DFT results

Q: What does HSE06 give for tetragonal ordered Ti0.5Zr0.5TaSi in I4mm, tetragonal (remark: without LO-TO splitting)?
A: The maximum zone-center phonon frequency (no LO-TO splitting) is 402 1/cm.